Compound & System & Method & Reaction entropy ΔS$_r$ (298 K, 1 bar) [J/(mol K)] & ZPE correction to ΔH$_{rxn}$ [kJ/mol] \\
\hline
the gas-phase abstraction AlCl3 + SiCl3 → AlCl2 + SiCl4 & - & ωB97X-D3(BJ) & -12.0 & 0.5 \\
metathesis reaction MoCl$_5$ + AlH(CH$_3$)$_2$ → MoHCl$_4$ + Al(CH$_3$)$_2$Cl in the gas phase & - & ωB97X-D3(BJ) & 13.6 & 5.0 \\
the gas-phase ligand exchange Rh(CH2CHCH2)3 + SiH2Cl2 → Rh(CH2CHCH2)2Cl + SiH2ClCH2CHCH2 & - & ωB97X-D3(BJ) & 44.2 & -3.7 \\
gas-phase formation of WOCl$_3$I and HCl from WOCl$_4$ and HI by protonolysis & - & ωB97X-D3(BJ) & 10.5 & 1.7 \\
the gas-phase ligand exchange Ru(EtCp)(dmpd) + AlH3 → RuH(EtCp) + AlH2(dmpd) & dmpd: 2,4-dimethylpentadienyl & ωB97X-D3(BJ) & 70.9 & -3.0 \\
the gas-phase ligand exchange MoF5 + Si2H6 → MoHF4 + SiH3SiH2F & - & ωB97X-D3(BJ) & 13.3 & 2.5 \\
gas-phase reaction Si(CH3)2(N(CH3)2)2 + Si(O)(OSiH3)3 → Si(CH3)2(N(CH3)2)(N(CH2)(CH3)) + Si(OH)(OSiH3)3 & second reactant: a molecular model of a non-bridging oxygen, which is an Si-O radical; surface modeled: silica & ωB97X-D3(BJ) & 3.4 & -5.1 \\
O-transfer channel of the gas-phase OsO$_4$ + CO reaction leading to OsO$_3$ + CO$_2$ & - & ωB97X-D3(BJ) & 13.8 & 5.4 \\